Computed values

Q: What does r2SCAN meta-GGA give for a Vac_Pd⁰ center (next to 5 Ge, 3 Ni, 4 Pd and 1 V) in VPd4Ni3Ge4 (Amm2) (36-atom supercell, referenced to the pure elements) (remark: doubtful)?
A: The E_f is 1.4 eV.

Task: estimate the DFT (PBEsol) result for a V_Y⁰ center in YFeC (P42/mmc) (24-atom supercell).
Answer: D(E) averaged from about 0.4 eV below to about 0.4 eV above E_F 0.806 states/eV per atom, DOS spin polarization near E_F -33.55 %, M_tot per cell 9.684 μB and maximum site-projected spin moment 1.458 μB

Q: What does r2SCAN meta-GGA give for the (11-20) surface of RbNbCl6 (R-3m) (4.8 Å film)?
A: The E_vac − E_VBM is 7.8 eV.

Task: estimate the WC result for CaLa2HfO6 (R3).
Answer: theoretical maximum gap around the Fermi energy 4.436 eV and theoretical electronic gap between occupied and empty levels 4.436 eV

Task: estimate the r2SCAN meta-GGA result for LuNbO4(001) surface (C2/m) (thickness t = 20.2 Å).
Answer: E_surf 1.1 J m⁻²

Task: estimate the HSE06 hybrid DFT result for the (100) surface of CaPdAuAg (I-4m2) (8.3 Å film) (remark: doubtful: it includes the strain energy of another functional's geometry).
Answer: E_surf 0.8 J m⁻²

Task: estimate the r2SCAN+rVV10 result for wakefieldite (YVO4).
Answer: theoretical maximum gap around the Fermi energy 3.379 eV and theoretical electronic gap between occupied and empty levels 3.379 eV
Measurements on YVO4 (I41/amd) find a band gap of 3.8 eV.

Task: estimate the DFT (PBEsol) result for a Zn_Au center (site 2 of 2) in Ca5Au4In (P4/mmm) (1/16 substitution).
Answer: energy of substitution 1.1 eV

Task: estimate the HSE06 hybrid DFT result for TiPt5Au3 (Imm2).
Answer: D(E) averaged from about 0.4 eV below to about 0.4 eV above E_F 0.403 states/eV per atom and excess enthalpy over a mechanical mixture of I4/mmm TiPt8 and I4/mmm TiAu8 -2.871 meV atom⁻¹

Task: estimate the TPSS result for the (001) surface of K2TiBr4I2 (C2/m) (6.2 Å film).
Answer: electron affinity χ 4.7 eV

Q: What does r2SCAN+D3(BJ) give for Y2Ge3N4O3 (P-421m)?
A: The heat of formation is -1.6 eV/atom.

Q: What does r2SCAN meta-GGA give for TaWMo (I4mm)?
A: The lattice parameter a is 3.193 angstrom, the c-axis lattice parameter is 9.646 angstrom, the D_calc is 15.56 g cm⁻³, the mean nearest-neighbour distance is 2.746 angstrom and the minimum nearest-neighbour distance is 2.726 angstrom.